First-principles data

According to r2SCAN, Bi11 O20 P1 (P1) has a Bi 6s PDOS per atom integrated over occupied states of 1.6, a DOS-weighted average of E − E_VBM over occupied Bi 6s states of -8.16 eV, a Bi 6p PDOS per atom integrated over occupied states of 1.4, a DOS-weighted average of E − E_VBM over occupied Bi 6p states of -3.28 eV, a P 3p PDOS per atom integrated over occupied states of 1.1 and a DOS-weighted average of E − E_VBM over occupied P 3p states of -5.06 eV. According to r2SCAN+U+rVV10 shifted to the HSE06 gap, KPbCoBr5 (C2/c) has a static refractive index n(0) of 1.89, an ion-clamped dielectric constant of 3.58, an index of refraction at 589 nm of 1.96, a long-wavelength refractive-index anisotropy of 0.032, an optical birefringence at 589 nm of 0.034 and a V_d of 19. According to r2SCAN shifted to the HSE06 gap, FrPbF5 (Imma) has a photon energy hν at the 1 per micron onset of direct absorption of 5.16 eV, a calculated absorption onset energy minus bandgap of 0.53 eV, a photon energy hν at the 10 per micron onset of direct absorption of 5.60 eV, a direct absorption coefficient at 589 nm of 0.00 per μm and a η_max of an ideal 0.5 μm thick solar cell (direct transitions only) of 0.0 %. At the r2SCAN level, Al7 Au3 Gd1 (R-3c) shows an elastic shear modulus of 70.4 GPa, a Young's modulus of elasticity of 175 GPa, a Poisson's coefficient ν of 0.24, a volumetric mass density of 7.88 g/cm3, a K of 112 GPa and a universal anisotropy index (5G_V/G_R + K_V/K_R − 6) of 0.23. At the r2SCAN level, ZrPtAl (P-62c) shows an elastic stiffness C11 of 249 GPa, an elastic stiffness C12 of 95.8 GPa, an elastic stiffness C13 of 157 GPa, an elastic stiffness C33 of 178 GPa and an elastic stiffness C44 of 94.3 GPa. At the r2SCAN level, O6 Ta2 Zn1 (C2/m) shows a formation enthalpy of -2.7 eV atom⁻¹. At the r2SCAN level, Ca2 Ni1 Rh3 Sb4 (P-4m2) shows a colour parameter L* of 73, a redness (a*) of 1, a b* coordinate in CIELAB colour space of 11 and a CIELAB chroma C* of 12. At the r2SCAN level, Al3 Ca2 Pt2 Sn1 (Cm) shows an elastic stiffness C46 of 0.9 GPa. According to r2SCAN+U, F6 Ni1 Rb2 Zn1 (Fm-3m) has a V_zz(F) of 10.8 ×10²¹ V/m² and a η_Q(F) of 0.00. According to r2SCAN, Co1 Ta3 (Pm-3n) has a formation enthalpy of 0.0 eV atom⁻¹. At the r2SCAN shifted to the HSE06 gap level, Li1 Mg1 O4 Sb1 (Imma) shows a refractive index along the a axis at 589 nm of 1.74, a refractive index at 589 nm for light polarized along b of 1.80 and an index of refraction for c-polarized light (589 nm) of 1.80. At the r2SCAN level, In1 Sr3 Zn3 (C2/m) shows an electronic DOS at the Fermi energy of 0.63 per eV per atom. According to r2SCAN+rVV10, N3 O9 Tm1 (P2_1/c) (remark: 4f levels left out) has an energy above the convex hull of 0.0 meV per atom and a volumetric mass density of 3.86 g/cm3. According to r2SCAN, B2 Ir5 Y2 (R-3m) has an optical reflectivity R at 450 nm of 54 %, an optical reflectivity R at 550 nm of 59 %, an optical reflectivity R at 633 nm of 57 % and an optical reflectivity R at 650 nm of 56 %. At the r2SCAN level, Sr4Mg3Al5 (P63/mmc) shows a first-neighbor distance r(Al–Al) of 2.78 Å, a first-neighbor distance r(Mg–Mg) of 3.03 Å and a shortest Sr–Al bond length of 3.41 Å. According to r2SCAN+rVV10, C16H13Cl3N2O3S (P-1) has a V_zz(S) of 16.2 ×10²¹ V/m², a η_Q(S) of 0.43, an unsigned quadrupole coupling constant (QCC) of S of 27.1 MHz and a highest-frequency S NQR line of 14.0 MHz. At the r2SCAN level, Cu2 La5 Zn1 (I4/mcm) shows a Zn 3d PDOS per atom integrated over occupied states of 9.9 and a barycentre of the filled part of the Zn 3d band referenced to the Fermi energy of -7.04 eV. According to r2SCAN+U+rVV10, Br5 Hg1 K1 Mn1 (C2/c) has a shortest Mn–Br bond length of 2.50 Å, a shortest Hg–Br bond length of 2.64 Å and a shortest K–Br bond length of 3.25 Å. According to r2SCAN, LaPd2AsP (P4/nmm) has an ε_2 at 3 eV excluding the intraband (Drude) term of 11 and an ε_2 at 5 eV excluding the intraband (Drude) term of 7.6. According to r2SCAN, BaCu2Ga (Pmmn) has a formation enthalpy of -0.2 eV atom⁻¹. According to HSE06, Se4 Sn1 Sr1 Zn1 (Ama2) has a calculated smallest direct gap of 2.70 eV, a bandgap calculated with spin–orbit coupling (SOC) of 2.58 eV and a calculated direct gap E_g,dir with spin-orbit coupling included of 2.58 eV. Experiment gives Se4 Sn1 Sr1 Zn1 (orthorhombic) a band gap of 2.14 eV. According to r2SCAN+U, Fe1 Mg2 O4 (Fd-3m) has an average Bader volume of Mg of 4.4 Å3, an average Bader volume of Fe of 9.0 Å3 and an average Bader volume of O of 13.8 Å3. According to r2SCAN, LaSc3Co (Pm-3m) has a shortest Sc–Co bond length of 2.49 Å and a shortest La–Sc bond length of 3.52 Å. According to r2SCAN shifted to the HSE06 gap, Gd1 I1 O4 Sb2 (P4/mmm) has a calculated absorption onset energy minus bandgap of 0.63 eV, a photon energy hν at the 10 per micron onset of direct absorption of 2.65 eV, a direct absorption coefficient at 589 nm of 2.2 per μm and a η_max of an ideal 0.5 μm thick solar cell (direct transitions only) of 13.6 %. According to r2SCAN, Ag1 Au2 Ba1 Zn2 (P-3m1) has a Ba 5p PDOS per atom integrated over occupied states of 6.0, a barycentre of the filled part of the Ba 5p band referenced to the Fermi energy of -13.85 eV, an Ag 4d PDOS per atom integrated over occupied states of 9.9, a barycentre of the filled part of the Ag 4d band referenced to the Fermi energy of -4.88 eV, an Au 5d PDOS per atom integrated over occupied states of 9.8 and a barycentre of the filled part of the Au 5d band referenced to the Fermi energy of -4.79 eV. According to r2SCAN+rVV10, TlSnAsTe3 (P21/m) has a Te 5s PDOS per atom integrated over occupied states of 1.8, a barycentre of the filled part of the Te 5s band referenced to the Fermi energy of -11.28 eV, a Te 5p PDOS per atom integrated over occupied states of 4.2 and a barycentre of the filled part of the Te 5p band referenced to the Fermi energy of -2.83 eV. According to r2SCAN+rVV10, Al1 Cd2 Li1 Te4 (I-4) has a ∂E_g/∂p of 97.3 meV/GPa, a calculated volume deformation potential of the band gap a_V of -3.62 eV, a calculated V(∂E_g^dir/∂V) of -3.62 eV and a K of 37.2 GPa. According to r2SCAN, Cu1 Fe1 Pt1 Rh1 (F-43m) has a mean Bader charge on iron atoms of 0.85 e, a mean Bader charge on rhodium atoms of -0.30 e, a mean Bader charge on platinum atoms of -0.81 e and a mean Bader charge on copper atoms of 0.26 e. According to HSE06, At4 In1 Tl3 (I4/mmm) has a calculated E_gap of 1.4 eV. At the r2SCAN level, Au6 Sc2 Zr1 (C2/m) shows a V_zz(Sc) of 0.82 ×10²¹ V/m², a η_Q(Sc) of 0.41, an unsigned quadrupole coupling constant (QCC) of Sc of 4.34 MHz, a highest-frequency Sc NQR line of 0.913 MHz, a V_zz(Zr) of 2.45 ×10²¹ V/m² and a η_Q(Zr) of 0.94. At the r2SCAN level, LiSc5S8 (F-43m) shows an energy above the convex hull of 46 meV per atom, an E_coh per atom of 5.34 eV atom⁻¹ and a volumetric mass density of 2.66 g/cm3. According to r2SCAN, Mn1 Ru2 Sc3 (P4/mmm) has a bulk modulus of 110 GPa.